r2SCAN+D3(BJ) run on S2Se5TeZr4 [#1] finished: hole effective mass mh* harmonically averaged over directions = 0.249 m0, enthalpy of mixing ΔH_mix from the Cm end members Zr2SSe3 and Zr2STe3 = 5.574 meV atom⁻¹
PBEsol run on Sc2PtO2 [I4/mmm] finished: cell volume per atom = 14.0 Å^3/atom
PBEsol run on bismuth scandium oxide BiScO3 [#161] finished: VRH shear modulus G = 49.45 GPa, Young's modulus (Voigt–Reuss–Hill average) = 129.3 GPa, elastic stiffness constant C11 = 214.3 GPa, elastic stiffness constant C12 = 117.5 GPa, elastic stiffness constant C13 = 61.36 GPa, elastic stiffness constant C33 = 142.4 GPa
SevenNet-0 (machine-learned potential) run on vanadium platinum nitride V3PtN [#221] (remark: without LO-TO splitting) finished: highest Γ-point phonon frequency = 443 1/cm
r²SCAN run on SnSi5 [I-4m2], +1.2% uniaxial strain along [110] finished: average Poisson strain = -0.326 %
PBEsol run on KRbMg2As2 [P4mm] finished: calculated band gap = 1.10 eV
PBEsol run on BaBrI [#62] finished: E_f = -2.26 eV/atom
PBEsol run on Ag2GaInSe2Te2 [#5], +3% (001) biaxial strain, out-of-plane dimension fixed finished: lowest q = 0 optical phonon frequency ν_opt (minus sign if imaginary) = 28.73 1/cm
TM run on niobium aluminum carbide Nb3AlC2 [#194] finished: cell volume per atom = 13.3 Å^3/atom
LDA run on zirconium tungsten nitride ZrWN [#74], fixed TiWN cell finished: DOS within ~0.2 eV of EF = 0.366 states/eV per atom
vdW-DF run on LaIr [Cmcm] finished: cell volume per atom = 24.9 Å^3/atom
MACE-MPA-0 (machine-learned potential) run on sodium yttrium silver bromide Na2YAgBr6 [#146] finished: VRH shear modulus G = 3.26 GPa, Young's modulus (Voigt–Reuss–Hill average) = 8.88 GPa, elastic stiffness constant C11 = 20.35 GPa, elastic stiffness constant C12 = 11.52 GPa, elastic stiffness constant C13 = 5.10 GPa, elastic stiffness constant C33 = 14.77 GPa